According to HSE06, a Si–F defect pair (Si(Ge)–F(O)) in α-quartz GeO2 (charge 0, spin 1/2, about C1 symmetry, nucleus: F with 1 Si at 1.60 Å, part of the defect, 2.54 Å from the atom with the most spin) (remark: this charge is never the stable one; in a test radical the isotropic part was over 25% off the all-electron value) has a principal ¹⁹F hyperfine value (smallest in size) of 558 MHz, a principal ¹⁹F hyperfine value (middle in size) of 559 MHz, a principal ¹⁹F hyperfine value (largest in size) of 820 MHz and a core-polarization part of the isotropic ¹⁹F hyperfine coupling of -48.7 MHz.
At the HSE06 level, a F–F defect pair (F(O)–F(O)) in ferroelectric orthorhombic HfO2 (charge +1, spin 1/2, on the O site with 3 Hf at a mean 2.10 Å and the O site with 3 Hf at a mean 2.10 Å, about C1 symmetry, nucleus: F with 3 Hf at 2.14 to 2.31 Å, part of the defect, 2.31 Å from the atom with the most spin) (remark: this charge is never the stable one; the electron may be partly the host's own; in a test radical the isotropic part was over 25% off the all-electron value) shows a principal ¹⁹F hyperfine value (smallest in size) of 150 MHz, a principal ¹⁹F hyperfine value (middle in size) of 151 MHz, a principal ¹⁹F hyperfine value (largest in size) of 249 MHz and a core-polarization part of the isotropic ¹⁹F hyperfine coupling of -17.9 MHz.
According to HSE06, a F–Cl defect pair (F(O)–Cl(O)) in sapphire (Al2O3) (charge +1, spin 1/2, about C1 symmetry, nucleus: F with 2 Al at 1.77 to 1.81 Å, part of the defect, 2.51 Å from the atom with the most spin) (remark: this charge is never the stable one; in a test radical the isotropic part was over 25% off the all-electron value) has a principal ¹⁹F hyperfine value (smallest in size) of 1401 MHz, a principal ¹⁹F hyperfine value (middle in size) of 1406 MHz, a principal ¹⁹F hyperfine value (largest in size) of 1732 MHz and a core-polarization part of the isotropic ¹⁹F hyperfine coupling of -44.9 MHz.